[Boltzmann equation in PET-OMat, on a structure that the potential relaxed and DFT didn't] calcite-type VBO3 (R-3c, No. 167), temperature: 300 (remark: without scattering by spins): MLIP-based phonon thermal conductivity in the b direction at 300 K from Boltzmann transport theory = 31.70 W m-1 K-1, c-axis κ_lat at 300 K from Boltzmann transport with a machine-learned force field = 29.24 W m-1 K-1
[Boltzmann equation in PET-OMAD, on a structure that the potential relaxed and DFT didn't] β-AuSe (C2/m, No. 12), temperature: 300 (remark: without scattering by electrons): MLIP-based phonon thermal conductivity in the b direction at 300 K from Boltzmann transport theory = 7.06 W m-1 K-1, c-axis κ_lat at 300 K from Boltzmann transport with a machine-learned force field = 3.94 W m-1 K-1